Simulation summary

When the SiH2FOH···N≡CH complex is calculated with B3LYP-D3(BJ), the stretch of the donor's bond is 0.953 pm.
We ran B3LYP-D3(BJ) on the molecular pair with SiH2FNH2 donating a hydrogen bond to NH2(CH3) and found that its stretch of the donor's bond is 1.30 pm.
We ran B3LYP-D3(BJ) on the molecular pair with CH3SH donating a hydrogen bond to NH(CH3)2 and found that its stretch of the donor's bond is 1.40 pm.
We ran B3LYP-D3(BJ) on the molecular pair with CF3NH2 donating a hydrogen bond to NH2(OCH3) and found that its stretch of the donor's bond is 0.917 pm.